{"formula": "α-cristobalite SiO₂(101) surface with 4.9 single silanol groups per nm²", "case": "C atom (bonded to H and 3 C; one of 3 alike) of intact adsorbed La(iPrCp)3, coverage 0.61 per nm²", "xc": "HSE06 ΔSCF on r2SCAN+rVV10 geometries", "remark": "not checked against measurements", "core-level C 1s binding-energy shift (relative to C bonded to H and 3 C in gaseous La(iPrCp)3) [eV]": -0.52}
{"formula": "O(2×2)/Ru(0001) surface with hcp-site O at 1/4 ML coverage", "case": "C atom (bonded to H, 2 C and Hf; one of 10 alike) of intact adsorbed HfCp2Cl2, coverage 0.99 per nm²", "xc": "r2SCAN ΔSCF on r2SCAN+rVV10 geometries", "remark": "not checked against measurements", "core-level C 1s binding-energy shift (relative to C bonded to H, 2 C and Hf in gaseous HfCp2Cl2, after adding the adsorbate-free surface's work function) [eV]": -0.91, "initial-state part of the C 1s shift (relative to C bonded to H, 2 C and Hf in gaseous HfCp2Cl2, after adding the adsorbate-free surface's work function) [eV]": 0.90, "final-state (screening) part of the C 1s shift (relative to C bonded to H, 2 C and Hf in gaseous HfCp2Cl2, after adding the adsorbate-free surface's work function) [eV]": -1.81}
{"formula": "am-HfO₂ with a surface OH concentration of 6.7 per nm²", "case": "C atom (bonded to 3 F and C; C-F 1.33 to 1.38 Å, C-C 1.51 Å) of intact adsorbed hexafluoroacetylacetone (enol), coverage 0.84 per nm²", "xc": "r2SCAN ΔSCF on r2SCAN+rVV10 geometries", "remark": "not checked against measurements; one small patch, and a learned potential made the glass; at best metastable, as a reacted form is lower; a bond of the surface opens; less sure, as electrons probably drifted into a level that the hole pulls down", "C 1s binding energy shift relative to gas-phase Hhfac (C bonded to 3 F and C, at 1.32, 1.34, 1.35 and 1.54 Å from its heavy neighbors) [eV]": -1.25, "final-state (screening) part of the C 1s shift (relative to C bonded to 3 F and C in gaseous Hhfac, 1.32, 1.34, 1.35 and 1.54 Å from its heavy neighbours) [eV]": -1.17}
{"formula": "α-Al₂O₃ (0001) (hydroxylated, bridging OH: 15.3 nm⁻²)", "case": "C atom (in C4H12NSi; bonded to 3 H and N; one of 2 alike) of the adsorbed product of the step O-H* + SiMe2(NMe2)2 → O-SiMe2(NMe2)* + HNMe2, coverage 0.73 per nm²", "xc": "r2SCAN ΔSCF on r2SCAN+rVV10 geometries", "remark": "not checked against measurements; the product may have lower forms", "C 1s binding energy shift relative to C bonded to 3 H and one N in gas-phase SiMe2(NMe2)2 [eV]": -0.84, "initial-state C 1s binding-energy shift vs. C bound to 3 H and N in gas-phase bis(dimethylamino)dimethylsilane [eV]": -0.07, "final-state term of the C 1s CLS vs C bonded to 3 H and N in SiMe2(NMe2)2(g) [eV]": -0.77}